Simulation summary

HSE06 hybrid DFT gives Au on Si's site in diamond cubic Si (Fd-3m) (in its lowest form at each charge) (remark: the spin is unsure) a defect level E(+1/0) − E$_{v}$, hydrostatic strain with ΔV/V₀ = -1.5% of 0.323 eV, a defect level E(+1/0) − E$_{v}$, hydrostatic strain with ΔV/V₀ = +1.5% of 0.324 eV, a (+1/0) transition level above the valence band maximum under -2% biaxial (001) in-plane strain, for the lowest-energy orientation of 0.330 eV, a (+1/0) transition level above the valence band maximum under +2% biaxial (001) in-plane strain, for the lowest-energy orientation of 0.095 eV and a defect level E(+1/0) − E$_{v}$ in the most stable orientation, uniaxially stressed along [110] to +1% strain of 0.244 eV.